DFT-PBEsol run on Li2PNbS6 in R3 finished: theoretical band gap = 0.90 eV
PBE+D3(BJ) run on MoW3SSe7 in P3m1 finished: theoretical widest gap near the Fermi level = 0.762 eV, theoretical gap between filled and empty levels = 0.762 eV
rev-vdW-DF2 run on Bi3SbS2TeSe3 in Cm finished: energy of mixing from Bi3SbS2Te4 and Bi3SbS2Se4 in the Cm structure = -9.390 meV/atom
DFT-PBE run on Zr2Ti2NbN5 in C2/m, (100) surface, 18.2 Å film finished: mean distance to the nearest neighbour = 2.114 Å, distance between the film's outermost nuclei = 16.84 Å, shortest distance between two atoms = 1.994 Å